Calculated properties

rutile-type TiO$_2$ with 2 substitutional Ga on the Ti sublattice and 1 vacancy on the O sublattice per 8-formula-unit cell, coherent epitaxial (101) film on RuO$_2$, most stable of the arrangements tested, P1 structure / r2SCAN+rVV10 (remark: not checked against measurements; for one orientation of the dopants) / average length of the bonds to gallium 1.914 Å / shortest Ga–ligand distance 1.869 Å / effective coordination number (ECN) of gallium 5 / max. Ga displacement from ideal site 0.35 Å / average length of the bonds to titanium 1.934 Å / shortest Ti–ligand distance 1.747 Å
α-PbO2-type TiO2 with 4 Ga for Ti and 2 O vacancies in 8 formula units, lowest-energy configuration in the search, zero-stress geometry, symmetry P$\bar{1}$ / r2SCAN+rVV10 (remark: not checked against measurements; the α-PbO2-type cell is probably only metastable; the α-PbO2-type cell is partly reconstructed; the α-PbO2-type cell's phonons weren't tested) / average length of the bonds to gallium 1.906 Å / effective coordination number (ECN) of gallium 4.6 / average length of the bonds to titanium 1.946 Å / effective coordination number (ECN) of titanium 5.7
anatase TiO$_2$:Ga,Ta (4 Ga and 4 Ta at Ti sites, 8-formula-unit cell), lowest-energy configuration in the search, zero-stress geometry, symmetry P2/c / r2SCAN+rVV10 (remark: not checked against measurements) / average length of the bonds to gallium 1.981 Å / effective coordination number (ECN) of gallium 5.9 / average length of the bonds to tantalum 1.973 Å / effective coordination number (ECN) of tantalum 5.9
rutile-type TiO$_2$ with 2 substitutional Ga on the Ti sublattice and 1 vacancy on the O sublattice per 8-formula-unit cell, epitaxial (001) film at a biaxial strain of +2%, most stable of the arrangements tested, P1 structure / r2SCAN+rVV10 (remark: not checked against measurements) / average length of the bonds to gallium 1.931 Å / shortest Ga–ligand distance 1.859 Å / effective coordination number (ECN) of gallium 4.9 / max. Ga displacement from ideal site 0.39 Å / average length of the bonds to titanium 1.945 Å / shortest Ti–ligand distance 1.733 Å
180° polarization domain wall on (10$\bar{1}$0) in wurtzite-structure GaN, zigzag IDB*, -3% biaxial strain in the c-plane / r2SCAN+rVV10 / mean Ga bond length inside a domain 1.915 Å / d$_{mean}$(Ga) at the domain wall 1.906 Å / average bond distance around Ga in the transition state of domain-wall migration 1.897 Å
α-PbO$_2$-type (TiO$_2$)_8 cell with Ga occupying 2 and Ta occupying 2 of the Ti positions, lowest arrangement found, stress-free, space group Cc / r2SCAN+rVV10 (remark: not checked against measurements; the α-PbO2-type cell's phonons weren't tested) / average length of the bonds to gallium 1.977 Å / effective coordination number (ECN) of gallium 5.9 / average length of the bonds to titanium 1.939 Å / effective coordination number (ECN) of titanium 5.4 / average length of the bonds to tantalum 1.972 Å / effective coordination number (ECN) of tantalum 5.7